DFT results

Calculations on Nb1 Si1 in Pm-3m with WC yield a density of states within about 0.2 eV of the Fermi level of 0.798 states/eV per atom and a mean Fermi velocity of 4.766 10⁵ m/s.

Calculations on Hf2TiSe4Te2 in P3m1 with LDA yield a density of states within about 0.2 eV of the Fermi level of 0.262 states/eV per atom.

Calculations on RuAl4 in P-6m2 with HSE yield a density of states within about 0.2 eV of the Fermi level of 0.339 states/eV per atom.

With GGA-PBEsol, we obtain for Au1 In2 Pd1 in P4/mmm (fixed PdNiIn2 cell) a density of states within about 0.2 eV of the Fermi level of 0.238 states/eV per atom, a mean Fermi velocity of 11.27 10⁵ m/s, a Drude plasma energy (mean over directions) of 7.806 eV, a Drude plasma energy (in the basal plane) of 7.916 eV, a Drude plasma energy (along c) of 7.580 eV and a resistivity times mean free path, ρλ (mean over directions) of 10.82 10⁻¹⁶ Ω m².